Computed values

| formula | case | functional | remark | 0 K bond dissociation energy [eV] |
|---|---|---|---|---|
| gas-phase dissociation SnMeCl2 → SnCl2 + CH3 | - | PBE0-D3(BJ)//ωB97X-D3(BJ) | not checked against measurements | 0.99 |
| gas-phase GaCl(OH) fragmentation yielding GaCl and OH | - | r2SCAN-D4//ωB97X-D3(BJ) | not checked against measurements | 2.18 |
| dissociation of SbO₂Cl into SbOCl and O in the gas phase | - | B2GP-PLYP-D3(BJ)//ωB97X-D3(BJ) | not checked against measurements | 2.14 |
| gas-phase SiH(NCO) fragmentation yielding SiH and NCO | - | B2GP-PLYP-D3(BJ)//ωB97X-D3(BJ) | not checked against measurements | 4.79 |
| gas-phase dissociation ZnEt(NMe2) → ZnEt + NMe2 | - | r2SCAN-D4//ωB97X-D3(BJ) | not checked against measurements | 2.68 |
| the gas-phase dissociation AsCl2Br → AsCl2 + Br | - | CCSD(T)//ωB97X-D3(BJ) | not checked against measurements | 2.53 |
| gas-phase WCl₄(OH) fragmentation yielding WCl₄ and OH | - | r2SCAN-D4//ωB97X-D3(BJ) | not checked against measurements | 3.60 |
| gas-phase dissociation ZnMe2(py) → ZnMe2 + pyridine | py: pyridine | r2SCAN-D4//ωB97X-D3(BJ) | not checked against measurements | 0.40 |